Computed values

monoclinic ZrO2 (P21/c), F on O's site next to Si on Zr's site, in its lowest form at each charge by HSE06 (remark: not checked against measurements) → lowest principal value of the defect elastic dipole, q = +1, Fermi energy at the valence-band maximum (expansion positive) -10.7 eV, intermediate principal double-force moment of the defect (elastic dipole, positive = expansive), charge +1, Fermi level at the top of the valence band -9.6 eV, highest elastic dipole principal value for the defect with charge +1, Fermi level at the top of the valence band (expansion positive) 6.0 eV
the gas-phase addition OsO4 + NH3 → OsO3(NH2)(OH) by transition-state theory with Eckart tunneling on CCSD(T)//ωB97X-D3(BJ) (remark: not checked against measurements; may be far slower at low pressure; its basis overbinds saddles with such heavy atoms, so the barrier is probably too low) → log₁₀[k$_∞$(100 °C)/(cm³ molec⁻¹ s⁻¹)] -29.9, log₁₀[k$_∞$(200 °C)/(cm³ molec⁻¹ s⁻¹)] -26.4, log₁₀[k$_∞$(300 °C)/(cm³ molec⁻¹ s⁻¹)] -24.0, log₁₀[k$_∞$(400 °C)/(cm³ molec⁻¹ s⁻¹)] -22.3
bare Si(100) in the p(2×2) buckled-dimer reconstruction, O atom (bonded to H and C, and to Si of the surface) of intact adsorbed EtOH, coverage 0.85 per nm² by HSE06 ΔSCF on r²SCAN+rVV10 geometries (remark: not checked against measurements) → core-level O 1s binding-energy shift (relative to O bonded to H and C in gaseous EtOH) 1.11 eV
Ni3Sb (Pmmn), with the a axis shorter than b by PBEsol + Boltzmann transport (remark: the same calculation in r2SCAN missed its lab check) → ρ$_a$(373 K), phonon-limited 10.8 uOhm cm, ρ$_b$(373 K), phonon-limited 19.3 uOhm cm, ρ$_c$(373 K), phonon-limited 14.6 uOhm cm, directionally averaged electron-phonon resistivity at 373 K 14.1 uOhm cm
corundum (Al$_2$O$_3$), Mg$_{Al}$–H$_{i}$ complex, charge -1, spin 1/2, about C3 symmetry, nucleus: Al with 6 O at 1.86 to 1.98 Å, 2.77 Å from the atom with the most spin, mean of 3 alike by DD-PBE0 on HSE06 geometries (remark: this charge is never the stable one) → ²⁷Al quadrupolar coupling constant -3.89 MHz, atomic spin population (Voronoi partitioning) -0.001 electrons
w-AlN:(Ca,O) with Ca substituting 4.17% of cations and O substituting 4.17% of anions, stress-free, one quasi-random Al46Ca2N46O2 cell by r²SCAN → static relative permittivity ε$_r$ normal to c at constant strain 7.90, clamped static relative permittivity along the c axis 9.54
clean Ru(0001) surface, reaction Ru(EtCp)2 → C14H17Ru* + H* (by C-H scission; Ru(EtCp)2 = bis(ethylcyclopentadienyl)ruthenium) at a full inhibitor layer of diethyl sulfide (bound by Et2S → C2H5S* + C2H5*; 2.5 per nm²), 1.57 nm² cell by r²SCAN+rVV10 (remark: an unconfirmed saddle; the inhibitors move aside, over an unknown barrier) → atoms-in-molecules (AIM) charge of the reacting Ru atom at the transition state 0.11 e, atoms-in-molecules (AIM) charge of the reacting C atom at the transition state -0.23 e, atoms-in-molecules (AIM) charge of the reacting H atom at the transition state -0.05 e
gas-phase reaction AlH2(acac) → AlH2 + acac, acac: acetylacetonate by a collision-limit estimate on r²SCAN-D4//PBE0-D3(BJ) with Lindemann falloff (remark: not checked against measurements) → common logarithm of an upper bound to k in s⁻¹ at 300 °C, N$_2$ bath gas at 100 Pa -30.9
ionizing collision of an electron with a free GeH$_2$(OH$_2$) molecule producing GeH(OH$_2$) + H⁺ + 2e by ωB97M-V//ωB97X-D3(BJ) (remark: not checked against measurements) → E$_{th}$ (thermochemical, 0 K) 16.43 eV
surface reaction N$_2$(ads) → 2 N(ads) on Si-terminated MoSi$_2$(112) (tetragonal phase) by RPBE//rev-vdW-DF2 (remark: not checked against measurements; the surface itself rearranges) → energy of reaction with all species adsorbed separately -1.10 eV
pristine GaN(10-10) after adsorption of 1.0 HCl/nm², 0.99 nm² cell by r²SCAN+rVV10 (remark: from a provisional projection) → avg. ICOHP (N–Ga back bonds, intact), before modification, surface N binding 1 added H -7.04 eV, average N-Ga back-bond ICOHP after surface modification (unbroken bonds, surface N with 1 added H) -5.57 eV
amorphous SiO$_2$ slab bearing 4.1 surface Si-CH$_3$ groups per nm², MoCl5 adsorbed, 1.45 nm² cell by r²SCAN+rVV10 (remark: not checked against measurements; one patch of a glass that a learned potential made; the slab may have a lower form) → molecular ΔE$_{ads}$ (negative for binding) -0.53 eV
reduced-density amorphous InGaZnO$_4$ (ρ = 4.75 g cm⁻³), O atom (bonded to 1 In, 1 Ga and 1 Zn; 3.63 Å from the defect) at interstitial H (charge +1; as a hydroxyl; nearest metals Ga at 2.4 Å, Zn at 2.6 Å, Ga at 3.2 Å, In at 3.2 Å and Ga at 3.4 Å) by HSE06 on r²SCAN geometries (remark: such values missed their lab check; a learned potential made the glass; includes a lasting rearrangement of the glass) → ¹⁷O quadrupolar coupling constant C_Q -2.99 MHz
cubic diamond (C), N$_{C}$–V$_{C}$ complex, charge -2, spin 1/2, about Cs symmetry, nucleus: C with 4 C at 1.53 to 1.55 Å, 2.45 Å from the atom with the most spin, mean of 2 alike, the higher in isotropic coupling's size of 2 such by DD-PBE0 on HSE06 geometries → isotropic HFCC for ¹³C 21.2 MHz, ¹³C anisotropic hyperfine parameter b (A∥ = a + 2b) 2.54 MHz, atomic spin population (Voronoi partitioning) 0.020 electrons
LaZnGa (P63/mmc), r2SCAN structure by HSE06 + Boltzmann transport with a constant mean free path (remark: not checked against measurements) → three-axis average of the transverse orbital MR at a field-mean free path product of 100 T nm 2.0 %, three-axis average of the transverse orbital MR at a field-mean free path product of 1000 T nm 71 %, ordinary (orbital) longitudinal magnetoresistance averaged over three axes at a field–mean-free-path product of 100 T nm 0.64 %, ordinary (orbital) longitudinal magnetoresistance averaged over three axes at a field–mean-free-path product of 1000 T nm 12 %
gas-phase dissociation C4F10⁻ (much stretched) → CF3CFCF2CF3⁻ + F, parent molecule: decafluorobutane by ωB97M-V//ωB97X-D3(BJ) (remark: not checked against measurements) → dissociation energy at 0 K 2.26 eV
bare Pnma-NiSi(010) (shortest cell edge along b), Ta atom (bonded to 5 Cl, and to 2 Ni and Si of the surface) of intact adsorbed TaCl5, coverage 0.89 per nm² by PBEsol ΔSCF on r²SCAN+rVV10 geometries (remark: not checked against measurements; the thin slab distorts; the surface is metastable, as it has a lower form; at best metastable, as a reacted form is lower; less sure for a transition metal in a compound) → Ta 4f7/2 CLS relative to Ta coordinated to 5 Cl in an isolated TaCl$_5$ molecule, with the pre-adsorption surface work function added -3.89 eV
c-In$_2$O$_3$, point defect Li$_{i}$, charge +1 by PBEsol → Li–O distance (5th to 6th nearest O atoms) 2.65 angstrom, bond-stretching force constant k between Li and its 5th through 6th closest O atoms -0.7 eV/Å², 2nd to 5th shortest Li–In interatomic distance 2.67 angstrom, Li–In stretching force constant for the 2nd to 5th nearest In atoms 2.6 eV/Å²
clean Cu(111) surface, C atom (bonded to H, 2 C and Mg; one of 4 alike) of intact adsorbed MgCp2, coverage 1.14 per nm² by PBEsol ΔSCF on r²SCAN+rVV10 geometries (remark: its lab check passed, but had no case like this; partly dissociated, with a bond stretched by over 18%; at best metastable, as a reacted form is lower) → C 1s core-electron binding energy (CEBE) from E$_F$ on a scale anchored to one measured line 284.10 eV
As dangling bond (backed by one Al, one Ga and one In) with added OH near the interface of Al2O3 on As-terminated In0.5Ga0.5As(001), 0.8 Å into the In0.5Ga0.5As from interface 2, the lower As-terminated (001) face of In0.5Ga0.5As against Al2O3 by HISS (remark: one site in one model; the defect moves or rebonds away from this site; the site was built around H, so may be tight; a lower structure may be missing; the passivant also bonds to other atoms; a nearby site is lower; a lower state of another sort isn't counted; not checked against measurements) → binding energy (positive if bound) relative to a free OH radical (Fermi level at the VBM of In0.5Ga0.5As) 2.68 eV
Si0.5Ge0.5(100)-(2×1), with one H on each dimer atom, reaction Si-H* + HfCl4 → Si-HfCl3* + HCl (ligand exchange on a hydrogen-ended surface), 1.22 nm² cell by r²SCAN+rVV10 (remark: one random arrangement of the alloy) → transition-state interatomic distance of the H–Cl bond made in the reaction 1.37 angstrom, transition-state interatomic distance of the Hf–Si bond made in the reaction 2.74 angstrom, TS bond length of the Si–H bond that is cleaved 2.21 angstrom, TS bond length of the Hf–Cl bond that is cleaved 2.77 angstrom, lower bound on the TS imaginary frequency 281 cm^-1
atomic fluorine adsorbed as a layer on Al/Ni-terminated NiAl(110), 0.94 nm² cell by rev-vdW-DF2 (remark: the surface itself rearranges; at best metastable in rev-vdW-DF2; may be far too high, as forms that rebuild the surface were set aside) → work function at a coverage of 16.0 per nm² 5.36 eV, Δq$_{Bader}$ per adsorbate (mean, negative for electron gain) at 16.0 nm⁻² -0.88 e
monoclinic HfO2 (P21/c), W on Hf's site, charge -1, spin 3/2, about C1 symmetry, nucleus: Hf with 7 O at 2.04 to 2.24 Å, 3.41 Å from the atom with the most spin by PBEsol on HSE06 geometries (remark: hardly checked against measurements for such a metal; the isotropic part lacks core polarization) → A$_{iso}$(¹⁷⁷Hf) 6.03 MHz, axial hyperfine constant b of hafnium-177 with A∥ = a + 2b 0.13 MHz
Ni + Se system (two neutral atoms in free space), lowest electronic state found, head-on collision, by centre-of-mass energy by scalar-relativistic ωB97M-V (remark: not checked against measurements) → internuclear separation at closest approach for E = 1 eV 1.636 angstrom, internuclear separation at closest approach for E = 3 eV 1.566 angstrom, internuclear separation at closest approach for E = 10 eV 1.421 angstrom, internuclear separation at closest approach for E = 30 eV 1.231 angstrom, internuclear separation at closest approach for E = 100 eV 0.995 angstrom, internuclear separation at closest approach for E = 300 eV 0.790 angstrom
Ti(CH3)2Cl2 adsorbed on Al-terminated Al3Ti(110) by RPBE//rev-vdW-DF2 (remark: the same calculation in rev-vdW-DF2 missed its lab check) → reaction energy to form it from solid titanium and gaseous CH$_4$, HCl and H$_2$ -1.69 eV
one In interstitial in carbon-doped oxide (SiCOH) with a methyl-to-Si ratio of 1/3, charge +1, Fermi level at mid-gap, mean over cells' lowest sites by r²SCAN+rVV10 on r²SCAN geometries (remark: not checked against measurements; the glass is a bond-switching model) → formation energy in the In-rich limit (bulk In reference) 0.70 eV, solution energy relative to a free In atom -1.94 eV
PdSn4 (Ccce), r2SCAN structure, axes c < a < b by LAK + Boltzmann transport with a constant mean free path (remark: not checked against measurements) → three-axis average of the transverse orbital MR at a field-mean free path product of 100 T nm 6.0 %, three-axis average of the transverse orbital MR at a field-mean free path product of 1000 T nm 140 %, ordinary (orbital) longitudinal magnetoresistance averaged over three axes at a field–mean-free-path product of 100 T nm 2.3 %, ordinary (orbital) longitudinal magnetoresistance averaged over three axes at a field–mean-free-path product of 1000 T nm 30 %
clean (001) surface of C54-TiSi$_2$, inhibitor layer of aniline (bound by aniline → C6H6N* + H*), 1.57 nm² cell by r²SCAN+rVV10 (remark: this method missed its lab check on layers' densities and losses; the full layer is bonded otherwise than a lone molecule; the slab has a lower form) → saturation coverage θ$_{sat}$ (filled until no sites remain or further molecules gain over 1.0 eV less than the first) 4.5 molecules per nm²
gaseous OsF6⁺, doublet, cation of: osmium hexafluoride by ωB97X-D3(BJ) → shortest centre–ligand Os–F bond distance 1.769 angstrom, center-to-ligand d$_{max}$(Os–F) 1.798 angstrom, narrowest F–Os–F angle 90 degrees, largest F–Os–F bond angle 180 degrees
polar o-Hf$_{0.5}$Zr$_{0.5}$O$_2$ with 3.12% of the cations replaced by Mg and 1.56% of the O sites left vacant as compensation, (001) film at -3% biaxial strain, one quasi-random Zr16Hf15MgO63 cell, uniform polarization reversal through the tetragonal structure by HSE06 on r²SCAN+rVV10 geometries → theoretical band gap (at the transition state) 5.56 eV
dissociation of H from adsorbed BH$_2$OC(CF$_3$)(CHC(CF$_3$)(O)), leaving BHOC(CF$_3$)(CHC(CF$_3$)(O))* with H* also adsorbed, at Ir(211) by rev-vdW-DF2 (remark: this method missed its lab check; a bond is so stretched that an adsorbate may be little more than its pieces; the barrier may be far too high, as the path may not begin at the reactant's lowest pose) → energy barrier for the surface reaction from the adsorbed initial state 0.44 eV
amorphous oxide with a metal composition of In:Ga:Zn = 1:3:2, In atom (with a share of the trapped electrons; neighbours O at 2.20, 2.30 and 2.45 Å; nearest metal Ga at 3.03 Å; 2.65 Å from the defect) at interstitial H (charge -1; as a hydroxyl; nearest metals Zn at 2.4 Å, In at 2.7 Å, In at 2.8 Å, Ga at 2.8 Å and Ga at 3.0 Å) by r²SCAN (remark: not checked against measurements; a learned potential made the glass; it may ionize in a larger cell; metals trap two of the electrons, and in HSE06 such forms are almost never as stable as charge +1; without the cell's charged background, about 0.2 eV higher per unit of positive charge; with the core hole its sign may differ) → initial-state ΔBE(In 1s) vs. the In mean in the defect-free film 0.09 eV, ΔE$_B$(In 1s, initial state) with respect to the same site in the defect-free cell 0.08 eV